DFT results

Q: What does PBEsol on HSE06 geometries give for a nearest-neighbor H(i)–F(i) pair in monoclinic ZrO2 (space group #14) (charge -1, spin 1/2, about C1 symmetry, nucleus: Zr with 7 O at 2.08 to 2.27 Å, 3.24 Å from the atom with the most spin) (remark: hardly checked against measurements for such a metal; this charge is never the stable one; much of the isotropic part may be the PAW potential's error; the isotropic part is numerically unsure by about 3 MHz; the orbital term is left out, and may be large; the isotropic part lacks core polarization)?
A: The isotropic hyperfine parameter a for zirconium-91 is 20.3 MHz.

Task: estimate the HSE06 result for Ge(Hf) in monoclinic HfZrO4 (space group #7) (polar orthorhombic phase, Hf and Zr in alternate (001) planes, charge +1, spin 1/2, about C1 symmetry, nucleus: Zr with 7 O at 2.01 to 2.39 Å, 2.39 Å from the atom with the most spin) (remark: the isotropic part is numerically unsure by about 3 MHz; the isotropic part lacks core polarization).
Answer: isotropic hyperfine parameter a for zirconium-91 3.94 MHz

Q: What does PBEsol on HSE06 geometries give for a vacancy of Zr in ZrSiO4 (space group I41/amd) (charge +1, spin 1/2, about C1 symmetry, nucleus: Zr with 8 O at 2.00 to 2.38 Å, 2.38 Å from the atom with the most spin) (remark: the state is in doubt; the isotropic part is numerically unsure by about 3 MHz; the isotropic part lacks core polarization)?
A: The isotropic hyperfine parameter a for zirconium-91 is 6.24 MHz.